DFT results

1. TaNb2Mo5 (I4/mmm): PET-MAD-S 1.6 (machine-learned potential) volume 16.5 Å³/atom
2. HfBaAs₂ (P6₃/mmc, hexagonal): PET-OMat-S (machine-learned potential) lowest optical phonon at the zone centre (negative if imaginary) 45.01 cm⁻¹
3. Nb₂CuSe₆ (C2/m, monoclinic), two-dimensional crystal, 2 layers thick: HSE06+D3(BJ) work function 5.21 eV
4. Pd4Cd4Ag (Imm2): MACE-MPA-0 (machine-learned potential) shear modulus (Hill average) 30.08 GPa, Young's modulus (Hill average) 81.36 GPa, highest zone-centre vibration of the computed cell 148.7 cm⁻¹, energy of mixing from Pd4Ag5 and Pd4Cd5 in the I4/mmm structure -24.17 meV/atom, Poisson's ratio (Hill average) 0.352, longitudinal speed of sound in a polycrystal 3.594 km/s
5. (100) Pd₃Se₂ surface (Cmcm, orthorhombic), 5.4 Å thick film: DFT (LDA) (remark: doubtful: it includes the strain energy of another functional's geometry) surface energy 0.79 J/m2
6. Ba2PN3 (Cmcm), (110) surface, 16.4 Å film: DFT-HSE06 theoretical band gap 1.51 eV
7. ZnAuTi₄ (P4/mmm, tetragonal), W_Ti center (next to 8 Ti and 4 Zn), 1 of 16 replaced: N12 density of states within about 0.4 eV of the Fermi level 0.937 states/eV per atom
8. (112̄0) Zn₂LaSrSi₂ surface (P3̄m1, trigonal), 10.5 Å thick film: WC work function 3.13 eV
9. (112̄0) SnFeLa₂O₆ surface (R3̄, rhombohedral), 5.8 Å thick film: DFT-r2SCAN (remark: not the ground state) largest spin moment on one atom 3.740 μB
10. La5Ru3Ga2 (I213), neutral La vacancy (16-fold site), 40-atom cell, from the pure elements: r²SCAN+SOC (remark: doubtful: it includes the strain energy of another functional's geometry) formation energy 2.84 eV
11. Bi2Fe4O9 (Pbam), S substituting for O (site 3 of 4), 1 in 18: DFT-r2SCAN (remark: not the ground state) lattice constant a 8.200 Å, lattice constant b 8.382 Å, lattice constant c 6.148 Å, mean distance from the doped site to its 3 nearest neighbours 2.413 Å, change in volume per atom 2.663 %
12. (112̄0) Ta₃TiC₂Sn₂ surface (P3m1, trigonal), 6.4 Å thick film: DFT-r2SCAN work function 4.12 eV